Simulation summary

At the DFT-r2SCAN level, Sc2Pt9Ga (space group P4/mmm) shows an avg. Bader vol. (Sc) of 9.0 Å3, an avg. Bader vol. (Pt) of 17.5 Å3 and an avg. Bader vol. (Ga) of 10.5 Å3.
According to DFT-r2SCAN, CuLi<sub>2</sub>P (space group P6<sub>3</sub>/mmc, hexagonal) has an avg. Bader vol. (Li) of 3.5 Å3, an avg. Bader vol. (Cu) of 17.6 Å3 and an avg. Bader vol. (P) of 29.0 Å3.
At the DFT-r2SCAN level, SnAlAg<sub>3</sub> (space group P2<sub>1</sub>/m, monoclinic) shows an avg. Bader vol. (Ag) of 19.3 Å3, an avg. Bader vol. (Al) of 13.1 Å3 and an avg. Bader vol. (Sn) of 22.0 Å3.
At the DFT-r2SCAN level, Ni<sub>2</sub>MgSr<sub>2</sub> (space group Immm, orthorhombic) shows an avg. Bader vol. (Sr) of 21.4 Å3, an avg. Bader vol. (Mg) of 14.9 Å3 and an avg. Bader vol. (Ni) of 31.4 Å3.
According to DFT-r2SCAN, Ca3Pt8Ge (space group R3m) has an avg. Bader vol. (Ca) of 12.7 Å3, an avg. Bader vol. (Pt) of 20.9 Å3 and an avg. Bader vol. (Ge) of 18.4 Å3.
At the DFT-r2SCAN level, In<sub>2</sub>ZnPt<sub>2</sub> (space group Immm, orthorhombic) shows an avg. Bader vol. (Pt) of 21.7 Å3, an avg. Bader vol. (Zn) of 12.8 Å3 and an avg. Bader vol. (In) of 17.5 Å3.
At the r2SCAN+rVV10 level, La<sub>4</sub>Se<sub>3</sub>S (space group Cmmm, orthorhombic) shows an avg. Bader vol. (La) of 23.3 Å3, an avg. Bader vol. (Se) of 32.5 Å3 and an avg. Bader vol. (S) of 28.4 Å3.
According to r2SCAN+rVV10, Ba<sub>3</sub>P<sub>2</sub>S<sub>8</sub> (space group P-3m1, trigonal) has an avg. Bader vol. (Ba) of 26.4 Å3, an avg. Bader vol. (P) of 9.4 Å3 and an avg. Bader vol. (S) of 28.9 Å3.
According to DFT-r2SCAN, BiPt<sub>3</sub>SbSe<sub>2</sub> (space group C2/m, monoclinic) has an avg. Bader vol. (Pt) of 20.8 Å3, an avg. Bader vol. (Bi) of 24.8 Å3, an avg. Bader vol. (Sb) of 20.5 Å3 and an avg. Bader vol. (Se) of 23.6 Å3.
At the DFT-r2SCAN level, Zr<sub>4</sub>N<sub>3</sub> (space group C2/m, monoclinic) shows an avg. Bader vol. (Zr) of 14.8 Å3 and an avg. Bader vol. (N) of 12.6 Å3.
According to DFT-r2SCAN, Sn<sub>2</sub>Au<sub>4</sub>Sb (space group P2<sub>1</sub>/m, monoclinic) has an avg. Bader vol. (Au) of 22.0 Å3, an avg. Bader vol. (Sn) of 20.3 Å3 and an avg. Bader vol. (Sb) of 24.9 Å3.
According to DFT-r2SCAN, Rh<sub>3</sub>Zr<sub>2</sub>Hf<sub>3</sub> (space group Immm, orthorhombic) has an avg. Bader vol. (Hf) of 14.8 Å3, an avg. Bader vol. (Zr) of 17.3 Å3 and an avg. Bader vol. (Rh) of 22.6 Å3.
According to r2SCAN+rVV10, RbSbBr6 (space group C2/c) has an avg. Bader vol. (Rb) of 29.4 Å3, an avg. Bader vol. (Sb) of 15.1 Å3 and an avg. Bader vol. (Br) of 35.6 Å3.
At the DFT-r2SCAN level, Ga<sub>2</sub>NbHf<sub>3</sub> (space group Cmmm, orthorhombic) shows an avg. Bader vol. (Hf) of 16.6 Å3, an avg. Bader vol. (Nb) of 19.9 Å3 and an avg. Bader vol. (Ga) of 21.3 Å3.
At the r2SCAN+U level, CuSr<sub>2</sub>O<sub>2</sub>Cl<sub>2</sub> (space group I4/mmm, tetragonal) shows an avg. Bader vol. (Sr) of 16.6 Å3, an avg. Bader vol. (Cu) of 9.8 Å3, an avg. Bader vol. (O) of 12.6 Å3 and an avg. Bader vol. (Cl) of 27.8 Å3.
According to DFT-r2SCAN, GaAg<sub>2</sub>NaF<sub>6</sub> (space group P2<sub>1</sub>/c, monoclinic) has an avg. Bader vol. (Na) of 7.5 Å3, an avg. Bader vol. (Ag) of 18.8 Å3, an avg. Bader vol. (Ga) of 6.4 Å3 and an avg. Bader vol. (F) of 12.9 Å3.